DFT results

Ti at the Σ9 (221)[1-10] symmetric tilt grain boundary in bcc W (1.11 solute atoms per nm²) was studied in r2SCAN meta-GGA (remark: this method missed its lab check), where its segregation energy at the most favorable segregation site, referenced to the lowest-energy bulk W site (negative means segregation is favorable) equals -0.17 eV.